Computed values

gas-phase reaction MoOCl3 + H2 → Mo(O)HCl2 + HCl
functional: ωB97M-V//PBE0-D3(BJ)
remark: not checked against measurements
enthalpy of activation, ΔH‡, at T = 298 K for a single step, with separated reactants as the zero of enthalpy: 95.9 kJ mol⁻¹
apparent Gibbs free energy barrier of the single step at 298 K and 1 bar, relative to infinitely separated reactants: 131 kJ mol⁻¹
apparent Gibbs free energy barrier of the single step at 500 K and 1 bar, relative to infinitely separated reactants: 155 kJ mol⁻¹
apparent Gibbs free energy barrier of the single step at 700 K and 1 bar, relative to infinitely separated reactants: 179 kJ mol⁻¹

scandium-doped HfO₂, monoclinic P21/c polymorph, 6.25% cation-site substitution, 1.56% of O sites vacant as compensation, lattice-matched to the polar phase's (111) plane under +2% biaxial strain, own minimum-energy orientation, cation disorder from a single Hf₃₀Sc₂O₆₃ SQS
functional: r2SCAN+rVV10
Q_Bader(Sc), mean: 2.11 e
Q_Bader(Hf), mean: 2.72 e
Q_Bader(O), mean: -1.36 e